{"compound": "amorphous Ga-Zn-O with Ga:Zn = 2:1", "system": "Ga atom (neighbours O at 1.84, 1.91, 1.91, 1.96 and 2.06 Å; nearest metal Zn at 2.82 Å; 4.31 Å from the defect) at an O vacancy holding one H (charge 0; as H on metal; the missing O was bonded to 2 Ga and 1 Zn; nearest metals Ga at 1.7 Å, Ga at 1.9 Å, Zn at 2.0 Å, Zn at 3.1 Å and Ga at 3.3 Å)", "method": "HSE06 on r2SCAN geometries", "remark": "not checked against measurements; a learned potential made the glass; it may ionize in a larger cell; this method's Ga and In couplings were 30 to 70% too small in two measured radicals; the isotropic part lacks core polarization; this form is never the stable one in HSE06", "Ga-69 isotropic HFCC [MHz]": 93.0, "principal value of A(⁶⁹Ga) with the smallest magnitude [MHz]": 90.0, "principal ⁶⁹Ga hyperfine coupling constant of intermediate magnitude [MHz]": 90.0, "gallium-69 principal hyperfine parameter A of largest magnitude [MHz]": 98.0}
{"compound": "amorphous 2:3:1 indium-gallium-zinc oxide", "system": "Ga atom (neighbours O at 1.80, 1.89 and 1.89 Å; nearest metal In at 2.85 Å; 2.37 Å from the defect) with the most spin in its sphere at an O vacancy holding one H (charge 0; as H on metal; the missing O was bonded to 2 In, 1 Ga and 1 Zn; nearest metals In at 2.0 Å, Zn at 2.2 Å, Ga at 2.4 Å, In at 2.9 Å and Ga at 3.5 Å)", "method": "r2SCAN meta-GGA", "remark": "not checked against measurements; a learned potential made the glass; it may ionize in a larger cell; this method's Ga and In couplings were 30 to 70% too small in two measured radicals; the isotropic part lacks core polarization; this form is never the stable one in HSE06", "Ga-69 isotropic HFCC [MHz]": 1565, "principal value of A(⁶⁹Ga) with the smallest magnitude [MHz]": 1494, "principal ⁶⁹Ga hyperfine coupling constant of intermediate magnitude [MHz]": 1498, "gallium-69 principal hyperfine parameter A of largest magnitude [MHz]": 1703}
{"compound": "amorphous In-Ga-Zn oxide (In:Ga:Zn = 1:2:1)", "system": "Ga atom (neighbours O at 1.83, 1.84 and 1.89 Å; H at 1.63 Å; nearest metal In at 2.94 Å; 1.63 Å from the defect) at an O vacancy holding one H (charge 0; as H on metal; the missing O was bonded to 2 In and 1 Ga; nearest metals Ga at 2.0 Å, In at 2.1 Å, In at 2.2 Å, In at 3.2 Å and Zn at 3.3 Å)", "method": "LAK on r2SCAN geometries", "remark": "not checked against measurements; a learned potential made the glass; it may ionize in a larger cell; the isotropic part lacks core polarization; this form is never the stable one in HSE06", "Ga-69 isotropic HFCC [MHz]": 416, "principal value of A(⁶⁹Ga) with the smallest magnitude [MHz]": 395, "principal ⁶⁹Ga hyperfine coupling constant of intermediate magnitude [MHz]": 396, "gallium-69 principal hyperfine parameter A of largest magnitude [MHz]": 457}
{"compound": "amorphous Ga2O3", "system": "Ga atom (neighbours O at 1.84, 1.86, 1.87 and 1.87 Å; nearest metal Ga at 2.89 Å; 6.69 Å from the defect) at an O vacancy holding one H (charge 0; as H on metal; the missing O was bonded to 3 Ga; nearest metals Ga at 2.0 Å, Ga at 2.1 Å, Ga at 2.1 Å, Ga at 3.0 Å and Ga at 3.2 Å)", "method": "r2SCAN meta-GGA", "remark": "not checked against measurements; a learned potential made the glass; this method's Ga and In couplings were 30 to 70% too small in two measured radicals; the isotropic part lacks core polarization; this form is never the stable one in HSE06", "Ga-69 isotropic HFCC [MHz]": 70.0, "principal value of A(⁶⁹Ga) with the smallest magnitude [MHz]": 67.7, "principal ⁶⁹Ga hyperfine coupling constant of intermediate magnitude [MHz]": 67.9, "gallium-69 principal hyperfine parameter A of largest magnitude [MHz]": 74.5}
{"compound": "amorphous Ga-Zn oxide (Ga:Zn = 1:2)", "system": "Ga atom (neighbours O at 1.82, 1.83, 1.85 and 1.85 Å; nearest metal Zn at 2.74 Å; 4.88 Å from the defect) at an O vacancy holding one H (charge 0; as H on metal; the missing O was bonded to 2 Ga and 1 Zn; nearest metals Zn at 1.6 Å, Ga at 1.9 Å, Ga at 2.1 Å, Zn at 3.1 Å and Zn at 3.5 Å)", "method": "HSE06 on r2SCAN geometries", "remark": "not checked against measurements; a learned potential made the glass; this method's Ga and In couplings were 30 to 70% too small in two measured radicals; the isotropic part lacks core polarization; this form is never the stable one in HSE06", "Ga-69 isotropic HFCC [MHz]": 45.9, "principal value of A(⁶⁹Ga) with the smallest magnitude [MHz]": 41.9, "principal ⁶⁹Ga hyperfine coupling constant of intermediate magnitude [MHz]": 42.2, "gallium-69 principal hyperfine parameter A of largest magnitude [MHz]": 53.6}
{"compound": "amorphous In-Ga-O with In:Ga = 1:2", "system": "Ga atom (neighbours O at 1.84, 1.85 and 1.85 Å; nearest metal Ga at 3.14 Å; 1.63 Å from the defect) with the most spin in its sphere at an O vacancy (charge +1; the missing O was bonded to 1 In and 2 Ga; nearest metals Ga at 1.6 Å, In at 1.8 Å, Ga at 2.6 Å, Ga at 3.3 Å and In at 3.4 Å)", "method": "HSE06 on r2SCAN geometries", "remark": "not checked against measurements; a learned potential made the glass; this method's Ga and In couplings were 30 to 70% too small in two measured radicals; the isotropic part lacks core polarization; this form is never the stable one in HSE06", "Ga-69 isotropic HFCC [MHz]": 1416, "principal value of A(⁶⁹Ga) with the smallest magnitude [MHz]": 1349, "principal ⁶⁹Ga hyperfine coupling constant of intermediate magnitude [MHz]": 1351, "gallium-69 principal hyperfine parameter A of largest magnitude [MHz]": 1547}
{"compound": "amorphous In-Ga oxide (In:Ga = 1:5)", "system": "Ga atom (neighbours O at 1.86, 1.87, 1.93, 1.95 and 2.17 Å; nearest metal Ga at 2.86 Å; 4.17 Å from the defect) at an O vacancy with one H 2.1 Å away (charge 0; as H on metal; the missing O was bonded to 3 Ga; the metals nearest to the vacant site are Ga at 1.7 Å, Ga at 2.2 Å, Ga at 2.4 Å, Ga at 3.2 Å and Ga at 3.4 Å)", "method": "HSE06 on r2SCAN geometries", "remark": "not checked against measurements; a learned potential made the glass; this method's Ga and In couplings were 30 to 70% too small in two measured radicals; the isotropic part lacks core polarization; this form is never the stable one in HSE06", "Ga-69 isotropic HFCC [MHz]": 38.6, "principal value of A(⁶⁹Ga) with the smallest magnitude [MHz]": 36.9, "principal ⁶⁹Ga hyperfine coupling constant of intermediate magnitude [MHz]": 37.5, "gallium-69 principal hyperfine parameter A of largest magnitude [MHz]": 41.4}
{"compound": "amorphous Ga-Zn oxide (Ga:Zn = 1:1)", "system": "Ga atom (neighbours O at 1.83, 1.83, 1.86 and 1.86 Å; nearest metal Ga at 3.05 Å; 4.16 Å from the defect) at an O vacancy with one H 3.2 Å away (charge 0; as H on metal; the missing O was bonded to 2 Ga and 1 Zn; the metals nearest to the vacant site are Ga at 1.6 Å, Zn at 1.7 Å, Zn at 2.6 Å, Ga at 3.1 Å and Ga at 3.2 Å)", "method": "LAK on r2SCAN geometries", "remark": "not checked against measurements; a learned potential made the glass; the isotropic part lacks core polarization; this form is never the stable one in HSE06", "Ga-69 isotropic HFCC [MHz]": 31.3, "principal value of A(⁶⁹Ga) with the smallest magnitude [MHz]": 29.2, "principal ⁶⁹Ga hyperfine coupling constant of intermediate magnitude [MHz]": 29.6, "gallium-69 principal hyperfine parameter A of largest magnitude [MHz]": 35.1}
{"compound": "reduced-density amorphous InGaZnO4 (ρ = 5.24 g cm⁻³)", "system": "Ga atom (neighbours O at 1.80, 1.86 and 1.87 Å; nearest metal Zn at 2.66 Å; 2.66 Å from the defect) with the most spin in its sphere at an O vacancy holding one H (charge 0; as H on metal; the missing O was bonded to 2 In and 2 Zn; nearest metals In at 2.0 Å, Zn at 2.2 Å, Zn at 2.2 Å, In at 2.2 Å and Ga at 2.7 Å)", "method": "HSE06 on r2SCAN geometries", "remark": "not checked against measurements; a learned potential made the glass; it may ionize in a larger cell; this method's Ga and In couplings were 30 to 70% too small in two measured radicals; the isotropic part lacks core polarization; this form is never the stable one in HSE06", "Ga-69 isotropic HFCC [MHz]": 1593, "principal value of A(⁶⁹Ga) with the smallest magnitude [MHz]": 1521, "principal ⁶⁹Ga hyperfine coupling constant of intermediate magnitude [MHz]": 1526, "gallium-69 principal hyperfine parameter A of largest magnitude [MHz]": 1732}
{"compound": "amorphous Ga-Zn oxide (Ga:Zn = 5:1)", "system": "metal with the most spin at an O vacancy (charge +1)", "method": "r2SCAN meta-GGA", "remark": "not checked against measurements; a learned potential made the glass; this method's Ga and In couplings were 30 to 70% too small in two measured radicals; the isotropic part lacks core polarization; such forms are almost never the stable ones; some sites may ionize in a larger cell; some sites aren't minima in HSE06", "mean isotropic ⁶⁹Ga hyperfine coupling constant over 32 sites where that is Ga [MHz]": 2329, "minimum isotropic ⁶⁹Ga HFC over 32 sites where that is Ga [MHz]": 672, "isotropic ⁶⁹Ga hyperfine coupling, highest of 32 sites where that is Ga [MHz]": 4263, "1σ scatter of the gallium-69 isotropic hyperfine interaction over 32 sites where that metal is Ga [MHz]": 976, "isotropic ⁶⁹Ga hyperfine coupling (mean over the 25 sites where it's bonded to 3 O) [MHz]": 2439}